Simulation summary

At the HSE06 hybrid DFT level, Na substituting for Sr in Sr2Ag4GaSn3 (C222) (1 in 6) shows a substitution energy of 1.76 eV. At the GGA-PBEsol level, the (001) surface plane of MoNi2 intermetallic (Cmcm) (slab thickness = 4.2 Å) shows a surface energy of 2.48 J/m2. At the r2SCAN meta-GGA level, In2BiSe4 (Imma) shows a density of 6.035 g/cm³, a mean distance to the nearest neighbour of 2.751 Å, a lattice constant a of 8.323 Å, a lattice constant b of 8.432 Å, a lattice constant c of 11.83 Å and a mean distance from Se to its 4 nearest neighbours of 2.842 Å. At the HLE16 level, ordered AlP0.5As0.5 (I-42d) shows a hole mass (harmonic mean over directions) of 0.356 m_e.